niobium nitride (P-6m2, hexagonal), Zn impurity, Δμ$_{i}$ ≤ 0 and vacancy E$_{f}$ ≥ 0 as the only bounds on the rich limits, no limits from other compounds by optB86b-vdW on r2SCAN geometries (remark: the same calculation in r2SCAN missed its lab check) -> equilibrium activation energy Q for diffusion via Nb vacancies in the Nb-rich limit, measured from its lowest-energy site 5.65 eV, activation energy for N-vacancy-mediated diffusion at equilibrium under Nb-rich conditions, referenced to the most stable site 5.98 eV, activation energy for Nb-vacancy-mediated diffusion at equilibrium under N-rich conditions, referenced to the most stable site 2.98 eV, equilibrium activation energy Q for diffusion via N vacancies in the N-rich limit, measured from its lowest-energy site 13.99 eV
interfacial As replacing Si in the CSL-matched interface of Ti(0001) with B20 CoSi(001), areal solute density 1/1.15 nm⁻², commensurate 6:15 surface cells, θ = 0°, ε(Ti) = 3.4%, -0.5% by r²SCAN (remark: this method missed its lab check; an idealized interface, with no sites tried inside the Ti; the partner has distorted; r2SCAN probably overstates its magnetism; a lower structure may exist; a lower, rearranged form isn't counted; may not be fully relaxed; the host has moments that may be an artifact; the interface was relaxed in a higher electronic state; the conductor would break within itself first) -> solute-induced change in the work of separation per solute atom in the Rice-Wang model, solute on the Ti side after fracture (negative = embrittling) -0.76 eV, areal change in interface separation energy caused by the solute, solute left on the Ti surface -0.11 J m-2
amorphous InGaZnO$_{4}$ quenched at 3 K/ps, Zn atom (bonded to 5 O; 3.99 Å from the defect) at an O vacancy (charge +2; the missing O was bonded to 2 Ga and 2 Zn; nearest metals Ga at 2.1 Å, Zn at 2.2 Å, Zn at 2.3 Å, Ga at 2.4 Å and In at 3.4 Å) by HSE06 on r2SCAN geometries (remark: such values missed their lab check; a learned potential made the glass) -> C_Q(⁶⁷Zn) -22.6 MHz
clean Al(111), C atom (in C8H13Pt; bonded to 3 H and Pt; one of 2 alike) of the adsorbed product of the step Pt(MeCp)Me3 → Pt(MeCp)Me2* + Me*, surface coverage 0.91 nm⁻² by PBEsol ΔSCF on r2SCAN+rVV10 geometries (remark: not checked against measurements; the product may have lower forms) -> C 1s BE shift (adsorbate-free surface WF added, ref. C bonded to 3 H and Pt in MeCpPtMe3 gas) -1.36 eV
HfSi2 (Cmcm), (110) surface, C49 structure, axes c < a < b, 17.7 Å slab, relaxed in the 1×1 cell, cut between atomic planes 0.70 Å apart, with Si outermost on both sides, on one of the slab's two faces, for the outermost Si atom by r²SCAN (remark: r2SCAN probably overstates the clean faces' magnetism; may depend on the slab's thickness; the slab may have begun to change phase, so it may depend on the thickness) -> outward relaxation from the bulk position (lower of 2 distinct values) -0.08 Å, outward displacement from the bulk site, higher of its 2 distinct values 0.34 Å, in-plane displacement from the bulk position, smallest of 2 distinct values 0.05 Å, Δr$_{∥}$ from the bulk site, the larger of its 2 distinct values 2.44 Å, Bader atomic charge (minimum of 2 unique values) -0.65 e, Bader charge (higher of 2 distinct values) -0.06 e
interstitial hydrogen near the SiO$_{2}$/Si(110) heterointerface, within amorphous SiO$_{2}$, 5.2 Å off interface 2, attached to 1 O in charge state q = +1, to 1 Si in charge state q = -1 by HSE06 (remark: one site in one model; shallow levels aren't counted) -> charge state stable for all Fermi levels in the Si band gap 1 e
TiN(001)/amorphous ZrO$_{2}$/TiN(001) with an excess of 5.2 O atoms nm⁻², Ti atom (bonded to 5 N at 2.00 to 2.16 Å and 1 F at 2.10 Å; bonded to the added F; in the electrode's outer plane) at F on O's site (1.9 Å into the amorphous ZrO2 from the electrode's outer plane) in a stack by r2SCAN ΔSCF (remark: atoms' shifts narrowly missed their lab check; one small model of the interface) -> Fermi-level-referenced Ti 2p3/2 binding energy (calibrated with one measured line) 455.57 eV, Ti 2p core-level shift relative to the mean binding energy inside the defect-free electrode 0.49 eV
tantalum disilicide (P6$_{2}$22, hexagonal), free-standing [2-1-10] NW (diameter 0.83 nm), periodic Ta$_{6}$Si$_{12}$ cell of 18 atoms, current parallel to the wire at 300 K, weighted by atomic-sphere projections by r²SCAN (remark: partly reconstructed from the ideal cut) -> ballistic conductance projected onto the under-coordinated atoms, normalised to the total 94.0 %
holmium-doped HfO$_{2}$ in the polar Pca2_1 phase, Ho on 12.5% of cation sites with compensating V_O on 3.12% of O sites, zero stress, one Hf$_{28}$Ho$_{4}$O$_{62}$ SQS supercell, coherent switching, oxygen moving across the cation planes, Pbcm pathway by HSE06 on r2SCAN+rVV10 geometries (remark: not checked against measurements) -> ferroelectric switching barrier 203.9 meV per formula unit
corundum (alumina), germanium replacing aluminum next to zirconium replacing aluminum, charge +1, spin 1/2, about C3 symmetry, nucleus: O with 4 Al at 1.86 to 1.98 Å, 4.89 Å from the atom with the most spin, mean of 3 alike by PBEsol on HSE06 geometries (remark: this charge is never the stable one) -> ¹⁷O Fermi contact term -4.15 MHz, anisotropic part b of the ¹⁷O hyperfine interaction (A∥ = a$_{iso}$ + 2b) -1.07 MHz, ¹⁷O quadrupole coupling constant 2.71 MHz, N↑ − N↓ in the atom's Voronoi cell 0.006 electrons
Ge(110) with one H on each top Ge atom, etch step (*Ge)GeH3 + H(g) → *Ge• + GeH4(g) (H• breaking the last Ge-Ge back bond; once the site has reacted with 2 H2), 1.36 nm² surface cell by r2SCAN+rVV10 (remark: not checked against measurements) -> overall reaction energy, separated reactants to separated products -1.87 eV, ΔE$_{rxn}$ (separated reactants → adsorbed products, before desorption) -2.12 eV, energy to desorb the gaseous product 0.25 eV
surface reaction NH$_{3}$* → NH$_{2}$* + H* over Ru(0001) at a Me-amd coverage of 1.9 per nm², 1.59 nm² cell, Me-amd: N,N'-dimethylacetamidinate by RPBE//rev-vdW-DF2 (remark: not checked against measurements) -> reaction energy for separately adsorbed reactants and products -0.40 eV
clean NiSi(010) (Pnma setting, b the shortest axis), C atom (bonded to H, 2 C and Ru, and to Ni of the surface) of intact adsorbed Ru(EtCp)2, surface coverage 0.44 nm⁻² by r2SCAN+rVV10 (remark: the thin slab distorts; the surface is metastable, as it has a lower form; partly dissociated, with a bond stretched by over 18%) -> d(C–H) 1.15 Å, d$_{min}$(C–C) 1.40 Å, length of the longest carbon–carbon bond 1.51 Å, d(C–Ru) 2.32 Å, distance from adsorbate C to the bonded surface Ni atom 2.32 Å, height h above the top non-H atom of the adsorbate-free slab 1.8 Å
rutile-type TiO$_{2}$–GeO$_{2}$ superlattice with (101) interfaces, single-domain P21/c phase at 0 K, repeating sequence of 3 and 1 cation layers, strain clamped at the stress-free state, undistorted rutile axes by r2SCAN+rVV10 with PBEsol's Born charges and ε∞ (remark: this method missed its lab check; undoped rutile TiO2 comes out much too soft) -> lowest principal static dielectric constant 52.1, principal static dielectric constant ε$_{2}$ (ε$_{1}$ ≤ ε$_{2}$ ≤ ε$_{3}$) 84.2, largest principal static dielectric constant 112
interstitial hydrogen near the HfO$_{2}$/Si(001) heterointerface, 0.1 Å into the amorphous HfO2 from interface 2, the lower (001) face of Si against HfO2, bonded to 2 Si at charge +1, bonded to 1 Si at charge -1 by TASK (remark: one site in one model; its rebonding leaves an atom further out short of a bond; the same calculation in HSE06 missed its lab check) -> defect effective U parameter centered on charge state 0 -0.17 eV
an O vacancy near the interface of amorphous Al2O3 on monolayer WSe2, 1.7 Å into the amorphous Al2O3 from interface 1, at a site bonded to 3 Al by HSE06+D3(BJ) (remark: one site in one model) -> net magnetic moment (spin only) in charge state 0 0.00 μB, minimum Al–Al distance across the vacancy (q = 0) 2.62 Å